When Nb4V2Mo3 in P-3m1 (+1% biaxial strain in the (0001) plane) is calculated with r²SCAN, the strain perpendicular to the (0001) plane is -1.126 %.
When ZrNb3Se8 in R-3m (-2.4% biaxial strain in the (0001) plane) is calculated with r2SCAN+rVV10, the strain perpendicular to the (0001) plane is 1.118 %.
We ran r2SCAN+D3(BJ) on HfZr2Se6 in P-31c (+2% biaxial strain in the (0001) plane) and found that its strain perpendicular to the (0001) plane is -0.932 %.
When Cr3MnSe8 in #166 (-3% isotropic strain within the (0001) plane) is calculated with rev-vdW-DF2, the strain perpendicular to the (0001) plane is 3.584 %.